Calculated properties

- transition state of the gas-phase ligand exchange Ru(dmpd)2 + Al(CH3)3 → Ru(dmpd)(CH3) + Al(dmpd)(CH3)2, singlet path, step 1 of 2; dmpd: 2,4-dimethylpentadienyl: ωB97X-D3(BJ) length of the Ru–C bond that is cleaved in the reaction 2.10 angstrom, Ru-C MBO (bond broken on reaction) 2.96, length of the Al–C bond that is cleaved in the reaction 1.99 angstrom, Al-C MBO (bond broken on reaction) 1.00, Ru–C distance (bond formed in the reaction) 3.31 angstrom, bond order (Mayer) of the Ru–C bond formed on going from reactants to products 0.06
- uncharged aqueous species [WO$_2$(C$_9$H$_6$NO)(OH)(H$_2$O)], distorted octahedral, singlet, ligand bound by 1 phenolic O and 1 ring N; ligand, in any protonation state: 8-hydroxyquinolinate: ωB97M-V/SMD//B3LYP-D4 with no outer waters highest occupied molecular orbital (HOMO) energy -8.368 eV, E$_{LUMO}$ (possibly a diffuse state) -0.250 eV, ΔG$_{solv}$ (implicit solvent) -132.1 kJ/mol, dipole moment μ 16.14 D
- amorphous indium gallium zinc oxide with an atomic ratio of In:Ga:Zn = 1:3:6, O atom (bonded to 1 Ga and 3 Zn; 3.06 Å from the defect) at interstitial H (charge -1; as a hydroxyl; nearest metals Zn at 2.5 Å, Ga at 2.5 Å, In at 2.6 Å, Zn at 2.6 Å and Zn at 2.9 Å): r²SCAN (remark: not checked against measurements; a learned potential made the glass; metals trap two of the electrons, and in HSE06 such forms are almost never as stable as charge +1; includes a lasting rearrangement of the glass; without the cell's charged background, about 0.2 eV higher per unit of positive charge; with the core hole its sign may differ) O 1s binding energy shift in the initial-state approximation, relative to the O mean in the pristine film 0.09 eV, initial-state O 1s core-level binding energy shift relative to the same atom in the defect-free structure 0.00 eV
- Ir(111) with one fcc-bound O atom per four top-layer Ir atoms (2×2 periodicity), O atom (in C5MoO5; bonded to C and Mo; one of 2 alike) of reacted Mo(CO)6 (split into C5MoO5 (on Ir and O) and CO (on Ir)), adsorbed at a surface density of 0.98 × 10¹⁴ per cm²: r2SCAN+rVV10 (remark: other products may be lower) oxygen–carbon bond length 1.26 angstrom, oxygen–molybdenum bond length 2.11 angstrom, height relative to the topmost heavy atom of the surface before adsorption 1.9 angstrom